First-principles data

compound  symmetry  case  functional  formation energy [eV/atom]
monoclinic ordered Ba0.25Ca0.75O2  No. 13  -  r2SCAN  -2.11
orthorhombic Zr2AlN  No. 63  -  r2SCAN  -1.21
La3Y3O8(NO3)2  P-1  -  r2SCAN  -2.65
cubic Sc3Al5O12  No. 230  -  r2SCAN  -3.49
monoclinic Tl2Sc4O7  No. 12  -  r2SCAN+rVV10  -3.09
monoclinic In8As6Te3  No. 8  -  r2SCAN+rVV10  -0.37
trigonal Sc12Hg6B18O  No. 157  NSP calculation  r2SCAN  -0.81
trigonal Ca10(AsO4)6(O2)  No. 147  -  HSE06  -2.34